optB86b-vdW gives Rh2Sn in No. 62 an electronic DOS in a window of about ±0.4 eV centered on the Fermi energy of 0.741 states/eV per atom.

mTASK gives a S atom occupying a F lattice site (S_F) in Ag2H2OFI in No. 4 (1 in 4) a total magnetic moment per cell of 0.998 μB and a maximum local spin moment of 0.361 μB.

PET-OMat-S (machine-learned potential) gives a neutral H interstitial in LaInF6 in Fm-3m (32-atom cell, from the pure elements) a ΔEf of 2.27 eV.

DFT (r2SCAN) gives LaMn6Sn4Ge2 in No. 191 (remark: doubtful; without LO-TO splitting) a highest-frequency Γ mode without LO–TO splitting of 248 1/cm.

DFT (r2SCAN) gives Rh8Co in No. 139 (remark: not the ground state; doubtful) a total magnetic moment per atom of 0.29 μB per atom.

DFT (r2SCAN) gives ThPtIn (10-10) in No. 189 (6.5 Å film) an electronic DOS in a window of about ±0.2 eV centered on the Fermi energy of 1.139 states/eV per atom.

DFT (r2SCAN) gives ordered Mg0.2Zn0.8S0.8Te0.2 in No. 160 a cell length a of 3.957 Å and a c-axis lattice parameter of 48.46 Å.

DFT (PBEsol) predicts that AgAl (001) in No. 227 (4.0 Å film) has a surface formation energy of 1.17 J m⁻².